15R-silicon carbide, shear strain of +1.5% between the [11-20] and [1-100] directions
functional: GGA-PBEsol
electron effective mass: 0.34 m_0
lab value: unstrained SiC (15R, R3m): electron mass = 1 m_e

Co4Pt5In [P4/mmm]
functional: r2SCAN meta-GGA
average volume per atom: 14 Å^3/atom

Ta2SiSeTe [P3m1]
functional: HSE06+D3(BJ)
DOS within ~0.2 eV of EF: 0.188 states/eV per atom

2H-ScCuO2 [P63/mmc], -0.75% uniaxial strain along [0001]
functional: rigid-ion Morse (force field)
ΔE vs. the undeformed cell: 1.063 meV per atom
uniaxial stress (+ tensile, − compressive): -3.594 GPa

Mg3MoN3 [Cmcm], (001) biaxial strain, ε = -0.8%
functional: PET-OMAD-S (machine-learned potential)
remark: doubtful: it relaxed to a cell whose proportions differ from the given one's by over 8%
ΔE vs. the undeformed cell: -1.233 meV per atom
mean in-plane stress (negative in compression): -2.033 GPa

MgHg3Se2Te2 [Cmm2]
functional: TASK
electron effective mass: 0.09 m_0

MnRu2As [P4/mmm], spins parallel
functional: r2SCAN meta-GGA
magnetic moment: 0.9 μB/atom

C10H8N6 [P2_1/c], shear strain of +1.12% between the [100] and [010] directions
functional: r2SCAN+D3(BJ)
ΔE vs. the undeformed cell: 0.027 meV per atom
shearing stress (τ): 0.087 GPa

L10 TiIr, uniaxial [110] strain of -0.8%
functional: r2SCAN+rVV10
DOS within ~0.2 eV of EF: 0.871 states/eV per atom
⟨vF⟩: 4.525 10⁵ m/s
ΔE vs. the undeformed cell: 0.485 meV per atom
uniaxial stress (+ tensile, − compressive): -1.477 GPa

K8NaLi3As4 [Imm2], cell parameters taken from K8NaLi3P4
functional: r2SCAN meta-GGA
electron effective mass: 0.19 m_0

CuScOTe [P4/nmm]
functional: MN12-SX
theoretical energy band gap: 1.4 eV

ordered Na0.8K0.2I [R-3m], cell parameters taken from Na4AgI5
functional: GGA-PBEsol
harmonic mean of the directional hole effective masses: 0.918 m_0

Al4NP2As [P3m1]
functional: GGA-PBEsol
ΔEf: -0.5 eV per atom

K4CuP2 [R-3m]
functional: r2SCAN meta-GGA
ΔEf: -0.4 eV per atom

LuMgSn2 [P4/nmm]
functional: r2SCAN+D3(BJ)
DOS within ~0.2 eV of EF: 0.470 states/eV per atom

Mn5Fe2Co7 [P4/mmm]
functional: MEAM (force field)
minimum optical phonon frequency ω_min at the Γ point (imaginary modes negative): 57.89 cm^-1